First-principles data

1. HfTiSi2O8 (Immm): MACE-MPA-0+D3(BJ) (machine-learned potential) enthalpy of mixing ΔH_mix from the Cmmm end members TiSiO4 and HfSiO4 7.881 meV per atom